Computed values

[DFT-PBEsol] Cu-Al compound CuAl₂ in I4/mcm, randomly distributed Pt_Cu substitutional defects, 11.9 per 100 lattice sites, or 36% of the Cu sites: typical Pt–Pt nearest-neighbor distance = 3.75 angstrom, typical nearest-neighbor distance from Pt to Cu = 2.49 angstrom, typical nearest-neighbor distance from Pt to Al = 2.57 angstrom, typical Cu–Cu nearest-neighbor distance = 2.39 angstrom, typical nearest-neighbor distance from Cu to Al = 2.54 angstrom, typical Al–Al nearest-neighbor distance = 2.70 angstrom